First-principles data

Stillinger-Weber (force field) run on Zn4Se2TeS (Pmm2) finished: energy relative to the I-42m ordering = 2.579 meV atom⁻¹
DFT (PBEsol) run on SrPbTi2O6 (P4/mmm, #123), P4/mmm configuration, 33% heteroatomic pairs (remark: doubtful: the cell's symmetry or starting geometry may have kept it from a lower structure) finished: energy relative to the I-42m ordering = 1.853 meV atom⁻¹
PBE+D3(BJ) run on LaBiAl2O6 (P42/mcm, #132) (remark: doubtful: it includes the strain energy of another functional's geometry) finished: energy relative to the I-42m ordering = 1.109 meV atom⁻¹
revTPSS run on ordered Hf0.75Zr0.25O2 (P-1, #2) (remark: doubtful: it includes the strain energy of another functional's geometry) finished: energy relative to the I-42m ordering = -0.236 meV atom⁻¹
DFT (r2SCAN) run on Na2SrSiS4 (I-4, #82) finished: energy relative to the I-42m ordering = 87.78 meV atom⁻¹
DFT (PBE) run on cadmium indium selenide (Ama2, #40) finished: energy relative to the I-42m ordering = 13.45 meV atom⁻¹
DFT (LDA) run on BaSrHf2O6 (P4/nbm) (remark: doubtful: it includes the strain energy of another functional's geometry) finished: energy relative to the I-42m ordering = 0.213 meV atom⁻¹
PBE+D3 run on Li3SbTe4 (Pmm2, #25) (remark: doubtful: it includes the strain energy of another functional's geometry) finished: energy relative to the I-42m ordering = 96.77 meV atom⁻¹
RPBE run on CaZn3O4 (Fmm2), I-4 order finished: energy relative to the I-42m ordering = -0.001 meV atom⁻¹
PBE+D3 run on Cu2ZnSnSe4 (Amm2) (remark: doubtful: it includes the strain energy of another functional's geometry) finished: energy relative to the I-42m ordering = 31.62 meV atom⁻¹
DFT (PBE) run on BaPbRu2O6 (P42/mcm, #132) (remark: doubtful: it includes the strain energy of another functional's geometry) finished: energy relative to the I-42m ordering = 4.516 meV atom⁻¹
PBE0 run on Cu2HgSiTe4 (C2, #5) (remark: doubtful: it includes the strain energy of another functional's geometry) finished: energy relative to the I-42m ordering = 16.84 meV atom⁻¹
GFN1-xTB (tight binding) run on ordered InAs0.75Sb0.25 (Pmm2, #25) finished: energy relative to the I-42m ordering = 2.473 meV atom⁻¹
DFT (r2SCAN) run on NaAg2PS4 (I-4, #82) (remark: doubtful: it includes the strain energy of another functional's geometry) finished: energy relative to the I-42m ordering = 46.33 meV atom⁻¹